First-principles data

r2SCAN+rVV10 gives the cubic Pt(110)/monoclinic LuTaO4(010) interface (remark: this method failed a lab check: work of separation) a separation work of 1.00 J m-2. r2SCAN+rVV10 predicts that the cubic Pt(111)/trigonal Ti6O(0001) interface has a separation work of 6.47 J m-2, a smallest cross-interface atomic separation of 2.38 angstrom and a ΔΦ (Pt relative to Ti6O) of 1.15 eV. r2SCAN+rVV10 gives the hexagonal ZnO(10-10)/orthorhombic CdP2(010) interface, lattice match 4 a separation work of 0.847 J m-2, a smallest cross-interface atomic separation of 2.25 angstrom and an interface dipole Δ of 0.0399 eV. r2SCAN+rVV10 predicts that P-6m2 TaN(10-10) on Fm-3m TiC(100) has a separation work of 0.960 J m-2, a smallest cross-interface atomic separation of 1.44 angstrom and a ΔΦ (TaN relative to TiC) of 0.886 eV. r2SCAN+rVV10 predicts that the trigonal Co2AlSi2(01-11)/monoclinic Ga2O3(100) interface (remark: this method failed a lab check: work of separation) has a separation work of 1.12 J m-2. r2SCAN+rVV10 gives the trigonal BaMg2As2(10-11)/monoclinic SrBi2O4(100) interface a separation work of 0.477 J m-2, a smallest cross-interface atomic separation of 2.12 angstrom and an interface dipole Δ of 0.782 eV. r2SCAN+rVV10 gives P21/m HfTe3(001) on Ccce AuSn4(001) a separation work of 0.517 J m-2, a smallest cross-interface atomic separation of 3.02 angstrom and a ΔΦ (HfTe3 relative to AuSn4) of 0.656 eV. r2SCAN+rVV10 gives the cubic Nb3Te(100)/orthorhombic ZrO2(100) interface, lattice match 2 (remark: this method failed a lab check: work of separation) a separation work of 2.36 J m-2. r2SCAN+rVV10 predicts that the hexagonal Mg(0001)/cubic V3Si(111) interface has a separation work of 2.29 J m-2, a smallest cross-interface atomic separation of 2.74 angstrom and a ΔΦ (Mg relative to V3Si) of -0.0398 eV. r2SCAN+rVV10 gives Pm-3m BaSnO3(110) on Cmcm BaCu4S3(011) a separation work of 0.913 J m-2, a smallest cross-interface atomic separation of 1.92 angstrom and an interface dipole Δ of 0.187 eV. r2SCAN+rVV10 predicts that the cubic PbTe(100)/cubic KBr(100) interface, lattice match 2 has a separation work of 0.238 J m-2, a smallest cross-interface atomic separation of 3.41 angstrom and an interface dipole Δ of 0.463 eV. r2SCAN+rVV10 predicts that Fm-3m NaI(110) on Fddd Sc2S3(001) has a separation work of 0.472 J m-2, a smallest cross-interface atomic separation of 2.71 angstrom and an interface dipole Δ of -0.652 eV. r2SCAN+rVV10 gives the cubic GaN(100)/tetragonal Cu2CdGeTe4(001) interface a separation work of 1.61 J m-2, a smallest cross-interface atomic separation of 1.86 angstrom and an interface dipole Δ of 0.282 eV. r2SCAN+rVV10 predicts that the rhombohedral Ba3Nb2O8(01-12)/cubic BaSnO3(110) interface has a separation work of 1.54 J m-2, a smallest cross-interface atomic separation of 2.04 angstrom and an interface dipole Δ of -0.689 eV. r2SCAN+rVV10 gives the rhombohedral MnTiO3(01-12)/tetragonal MgAs4(100) interface a separation work of 0.751 J m-2, a smallest cross-interface atomic separation of 1.93 angstrom and an interface dipole Δ of -0.580 eV. r2SCAN+rVV10 gives Pm-3m RuAl(110) on P63mc AlN(11-20), fit 2 (remark: this method failed a lab check: work of separation) a separation work of 2.49 J m-2.